Computed values

| Crystal | Symmetry | System | Theory | Remark | Result |
|---|---|---|---|---|---|
| orthorhombic ZrCr2B4 | Immm | - | r²SCAN | doubtful: the average over energy may be far from the value at the Fermi level itself, and can even change the other way | DOS near EF (about ±0.2 eV) 0.633 states/eV per atom |
| FrKMnF5 | Pmmm | +5.4% shear strain between [001] and [100] | HSE06 | - | calculated band gap Eg 4.2 eV |
| monoclinic Li2Ga2SiS6 | Cc | - | SOGGA | doubtful: it includes the strain energy of another functional's geometry | E_form -0.9 eV per atom |
| cubic C4H12Br4FeP | F-43m | +2% biaxial strain parallel to (001), zero out-of-plane strain | r2SCAN+rVV10 | - | calculated band gap Eg 1.9 eV |